DFT results

We ran r2SCAN meta-GGA on an In atom (with a share of the trapped electrons; neighbours O at 2.08, 2.15 and 2.16 Å; nearest metal In at 2.83 Å; 4.87 Å from the defect) at interstitial H (charge -1; as a hydroxyl; nearest metals Zn at 2.4 Å, In at 2.7 Å, In at 2.8 Å, In at 2.8 Å and Ga at 3.4 Å) in amorphous In-Ga-Zn oxide (In:Ga:Zn = 4:2:3) (remark: a learned potential made the glass; it may ionize in a larger cell; metals trap two of the electrons, and in HSE06 such forms are almost never as stable as charge +1; includes a lasting rearrangement of the glass) and found that its gain of s electrons in the atom's sphere (relative to the same atom without the defect) is 0.18.

We ran PBEsol on r2SCAN geometries on Hf substituted at the Ru position in non-crystalline Ru72B28 (mean over sites) (remark: not checked against measurements; a learned potential made the glass) and found that its substitution energy (against bulk Hf and bulk Ru) is -1.13 eV.

We ran rev-vdW-DF2 on the band of the symmetric C-H stretch of CH3 bonded to C (the higher in wavenumber of 2 such; one mode per cell) at the reacting site after the step ZnEt2 → ZnEt* + Et* on bare Ir(111) (1.0 nm² cell) (remark: not checked against measurements; the product may have lower forms) and found that its infrared intensity (per cell, field normal to the surface) is 3.5 km/mol.

We ran DD-PBE0 on HSE06 geometries on Hf incorporated on the Si sublattice next to F incorporated on the O sublattice in α-quartz SiO2 (P3221, trigonal) (charge 0, spin 1/2, about C1 symmetry, nucleus: Si with 3 O at 1.61 to 1.62 Å, with the most spin) (remark: this charge is never the stable one) and found that its net spin on the atom (in its Voronoi cell) is 0.484 electrons.

When the SiON wet-etch step in which H2F3⁻ cleaves the Si-N bond of the model cluster Si(OSiH3)(NH2)2-NHSiH3 in water (3 further explicit waters, etchant at 1 mol/L, associative path) is calculated with r2SCAN-D4/SMD//B3LYP-D4 (remark: this method missed its lab check; probably overstates the barrier, as another protonated group would leave first; ωB97M-V's Si-N barriers are far below those from measured etch rates), the Gibbs energy barrier at 25 °C (largest rise from the reactants or any minimum reached first) is 55.7 kJ/mol and the log10 of the Eyring rate per bond in s⁻¹ (25 °C, 1 mol/L of etchant) is 3.0.

We ran r2SCAN+rVV10 on a bilayer of GaSe-type In2SSe (S-In-In-Se from the bottom) in AbbA BccB stacking (sites lettered from the bottom, anions in capitals) (remark: not checked against measurements) and found that its valence band maximum relative to the vacuum above (at 0.19 of the way from Γ to K) is -5.987 eV, its share of the valence band maximum on layer 1 from the bottom is 61 %, its share of the valence band maximum on layer 2 from the bottom is 39 %, its conduction band minimum relative to the vacuum above (at Γ) is -4.341 eV, its share of the conduction band minimum on layer 1 from the bottom is 33 % and its share of the conduction band minimum on layer 2 from the bottom is 67 %.

We ran HSE06 on r2SCAN geometries on an O atom (bonded to 1 In, 1 Ga and 2 Zn; 2.92 Å from the defect) at interstitial H (charge -1; as H on metal; nearest metals In at 1.9 Å, In at 2.2 Å, Ga at 2.8 Å, Zn at 2.9 Å and In at 2.9 Å) in amorphous In-Ga-Zn oxide (In:Ga:Zn = 3:1:1) (remark: such values missed their lab check; a learned potential made the glass; usually not the lowest form at this charge) and found that its quadrupole coupling C_Q of ¹⁷O is -3.18 MHz.

When W diffusion along the Σ11 (332)[1-10] symmetric tilt grain boundary in bcc Mo is calculated with DFT (PBEsol) (remark: the same calculation in r2SCAN missed its lab check), the activation energy including any defect formation (along [1-10]) is 3.39 eV, the activation energy including any defect formation (along [11-3]) is 2.97 eV, the activation energy in the easiest direction minus the bulk's is -1.50 eV and the activation energy in the easiest direction minus the bulk's, plus the segregation energy is -1.49 eV.